Simulation summary

r2SCAN+U predicts that 9R-NiCsF3 has an electron mass m* in the basal (ab) plane of 16 m₀. r2SCAN predicts that OsLiNaCl6 (P-31c) has an electron mass m* in the basal (ab) plane of 20 m₀ and an electron effective mass along [001] of 14 m₀. r2SCAN+rVV10 gives BaTlAsS4 (P21/m) a me* (5° from [10−1]) of 0.43 m₀, a me*[010] of 0.51 m₀ and a me* (21° from [101]) of 1.0 m₀. r2SCAN+rVV10 predicts that Li2LaYTe4 (P2/m) has an electron effective mass in a direction tilted 3 degrees from the c axis of 0.43 m₀, a me*[010] of 0.45 m₀ and a conduction-band effective mass 3° off the bc-plane normal of 0.54 m₀. r2SCAN+rVV10 gives SnLi2I6 (P-31m) an electron mass m* in the basal (ab) plane of 0.51 m₀ and an electron effective mass along [001] of 0.57 m₀. r2SCAN gives La2PoO2 (I4/mmm) an electron mass m* in the basal (ab) plane of 1.8 m₀ and an electron effective mass along [001] of 1.5 m₀. r2SCAN+U predicts that MoLi7O6 (P1) has a me* (7° from [10−1]) of 2.8 m₀, a conduction-band effective mass 20° off the bc-plane normal of 4.7 m₀ and a me* at 17° from b of 14 m₀. r2SCAN+rVV10 predicts that BaAgScSe3 (Cmcm) has an electron effective mass along a of 0.45 m₀, a me*[010] of 1.6 m₀ and an electron effective mass along [001] of 1.7 m₀. r2SCAN gives ScKS4 (P4/nbm) an electron mass m* in the basal (ab) plane of 0.59 m₀ and an electron effective mass along [001] of 11 m₀. r2SCAN+U gives Ti8O13 (R-3) an electron mass m* in the basal (ab) plane of 9.9 m₀ and an electron effective mass along [001] of 22 m₀. r2SCAN+rVV10 gives SnIn3Br5 (P212121) a me*[010] of 0.67 m₀, an electron effective mass along [001] of 0.73 m₀ and an electron effective mass along a of 0.79 m₀. r2SCAN+rVV10 predicts that YAgTeS (P21) has a me* (9° from [10−1]) of 0.51 m₀, a me* (17° from [101]) of 0.69 m₀ and a me*[010] of 0.90 m₀. r2SCAN gives Li4O3H3I (P21/m) an electron effective mass m* parallel to the reciprocal axis a* of 0.41 m₀, a me*[010] of 0.53 m₀ and an electron effective mass along [001] of 0.56 m₀. r2SCAN+U predicts that CoRb3O4 (Imm2) has a me*[010] of 4.6 m₀, an electron effective mass along a of 5.0 m₀ and an electron effective mass along [001] of 6.9 m₀. r2SCAN predicts that YbO2H (Pnma) has an electron effective mass along [001] of 25 m₀, a me*[010] of 29 m₀ and an electron effective mass along a of 30 m₀. r2SCAN+rVV10 predicts that BiGaSe3 (Ama2) has an electron effective mass along a of 0.18 m₀, a me*[010] of 0.22 m₀ and an electron effective mass along [001] of 0.57 m₀. r2SCAN gives BaInBF6 (P1) an effective electron mass at 23° to the b* axis of 0.75 m₀, an electron effective mass in a direction tilted 18 degrees from the a axis of 0.84 m₀ and a me* (9° from [1−1−1]) of 1.2 m₀. r2SCAN gives CrNaSeS (R3m) an electron mass m* in the basal (ab) plane of 0.56 m₀ and an electron effective mass along [001] of 0.94 m₀. r2SCAN+U predicts that MgV2P2O8 (C2/c) has a me*[010] of 0.57 m₀, a me* (10° from [101]) of 3.1 m₀ and a me* (6° from [10−1]) of 5.4 m₀. r2SCAN predicts that Li2NH (Pnma) has an electron effective mass along [001] of 0.52 m₀, a me*[010] of 0.59 m₀ and an electron effective mass along a of 0.67 m₀. r2SCAN+U gives VOF2 (Cc) a me* along [101] of 1.7 m₀ and a me*[010] of 5.0 m₀. r2SCAN+rVV10 gives YSI (Pmmn) an electron effective mass along a of 0.99 m₀, a me*[010] of 1.1 m₀ and an electron effective mass along [001] of 2.7 m₀. r2SCAN+U predicts that Co3FrO6 (C2/m) has a me*[010] of 18 m₀ and an electron effective mass in a direction tilted 4 degrees from the a axis of 20 m₀. r2SCAN gives Cr5InSe8 (Cm) a me*[010] of 0.98 m₀, a conduction-band effective mass 19° off the bc-plane normal of 1.3 m₀ and an electron effective mass in a direction tilted 19 degrees from the c axis of 2.9 m₀. r2SCAN predicts that IrScSr3O6 (R-3c) has an electron mass m* in the basal (ab) plane of 5.6 m₀ and an electron effective mass along [001] of 0.58 m₀. r2SCAN gives Lu2O2(SO4) (C2/c) a me*[010] of 0.69 m₀, an electron effective mass in a direction tilted 2 degrees from the c axis of 0.93 m₀ and a conduction-band effective mass 2° off the bc-plane normal of 2.7 m₀. r2SCAN+rVV10 gives C12H6F4 (P-1) an electron effective mass in a direction tilted 14 degrees from the a axis of 0.87 m₀ and a me* at 3° from b of 3.1 m₀. r2SCAN predicts that Ca2(SO3)2·H2O (Pbcn) has a me*[010] of 1.8 m₀, an electron effective mass along [001] of 2.3 m₀ and an electron effective mass along a of 36 m₀. r2SCAN+U gives MgNiTiO9P2 (Pnma) a me*[010] of 5.2 m₀. r2SCAN gives HfNF (P21/c) an electron effective mass along [001] of 0.46 m₀, a me*[010] of 1.2 m₀ and an electron effective mass m* parallel to the reciprocal axis a* of 11 m₀. r2SCAN+U gives MoTiBa2O6 (I4/mmm) an electron mass m* in the basal (ab) plane of 0.40 m₀. r2SCAN+rVV10 predicts that C10H8O2 (P21) has a me*[010] of 3.1 m₀, an electron effective mass in a direction tilted 5 degrees from the a axis of 4.6 m₀ and an electron effective mass along a direction 5° from the reciprocal axis c* of 10 m₀.